When the (310) surface of Sc3ZnC (Pm-3m) is calculated with r2SCAN, the surface formation energy is 1.59 J/m2. When CeBiNSe$_{2}$ (No. 129) is calculated with r2SCAN, the shear modulus G is 19 GPa and the Young's modulus (Y) is 51 GPa. We ran r2SCAN on a (001)-oriented surface of Ag2ZnGeS4 (P-42m) (remark: may be polar) and found that its surface formation energy is 1.17 J/m2. We ran r2SCAN on AgMgF$_{5}$ (No. 15) and found that its volume per atom is 13.3 Å³/atom. We ran HSE06 on B2AsP (P-4m2) and found that its enthalpy of formation is -0.28 eV atom⁻¹. When the (111) facet of Au$_{2}$SiTe$_{3}$ (No. 9) is calculated with r²SCAN+rVV10 (remark: may be polar), the surface formation energy is 0.44 J/m2. We ran r2SCAN on CdZnSiTe$_{4}$ (No. 82) and found that its calculated E$_{gap}$ is 1.87 eV. We ran r2SCAN on Mg$_{2}$CdV$_{2}$O$_{8}$ (No. 14) and found that its volume per atom is 14.4 Å³/atom. When beta-NaFeO2-type ZnGeN$_{2}$ (temperature: 300) is calculated with r2SCAN, the LTC in the direction of easiest heat flow at 300 K from the phonon Boltzmann equation at the r2SCAN level is 65.15 W/mK, the isotopically pure average lattice thermal conductivity at 300 K (r2SCAN, BTE) is 68.05 W/mK, the proportion of heat-carrying phonon scattering due to four-phonon interactions in an r2SCAN BTE calculation at 300 K is 3.6 %, the cutoff MFP giving half of the total lattice thermal conductivity at 300 K by the BTE with the r2SCAN meta-GGA is 453.2 nm, the r2SCAN-BTE κ$_{l}$ ∥ a at 300 K is 60.92 W/mK and the b-axis lattice thermal conductivity at 300 K from the Boltzmann transport equation with r2SCAN is 62.96 W/mK. When AlS (P63/mmc) is calculated with r2SCAN, the shear modulus G is 16 GPa and the Young's modulus (Y) is 40 GPa. When monoclinic GaAlO$_{3}$ (gap: G0W0) is calculated with the Bethe-Salpeter equation (on r²SCAN's bands, from G0W0's gap), the calculated first bright exciton energy (based on the G0W0 gap) is 5.91 eV. We ran r2SCAN on BaAgSeF (P4/nmm) and found that its calculated E$_{gap}$ is 1.75 eV. When Si$_{3}$O$_{6}$I (No. 12) (no spin) is calculated with r²SCAN+rVV10, the volume per atom is 19.7 Å³/atom. We ran r2SCAN on La2Si2O7 (Pnma) and found that its shear modulus G is 46 GPa and its Young's modulus (Y) is 120 GPa. When CsMgP7 (P212121) is calculated with r²SCAN+rVV10, the pressure dependence of the mean index of refraction d⟨n⟩/dP is 60.94 10⁻³ per GPa, the highest photoelastic stress coefficient is 27.62 per TPa, the largest longitudinal-mode acousto-optic figure of merit is 74.74 10⁻¹⁵ s³/kg and the maximum Brillouin figure of merit n⁷p²/(ρv) is 2367 10⁻⁹ m² s/kg. When Ca$_{2}$CdBi$_{2}$ (No. 6) is calculated with r2SCAN, the enthalpy of formation is -0.80 eV atom⁻¹.